DFT results

r2SCAN run on CuMg2GaSe4 (space group I-42m) finished: Fröhlich-model mass m* of valence-band holes = 1.3 m_0, me* (Fröhlich model) = 0.17 m_0
r2SCAN run on Na3AlP2 (space group Ibam, #72) finished: Fröhlich-model mass m* of valence-band holes = 2.3 m_0, me* (Fröhlich model) = 0.50 m_0
r2SCAN run on orthorhombic MgGeN2 finished: Fröhlich-model mass m* of valence-band holes = 1.4 m_0, me* (Fröhlich model) = 0.26 m_0
r2SCAN run on Ca2SnO4 (space group Pbam, #55) finished: Fröhlich-model mass m* of valence-band holes = 3.5 m_0, me* (Fröhlich model) = 0.39 m_0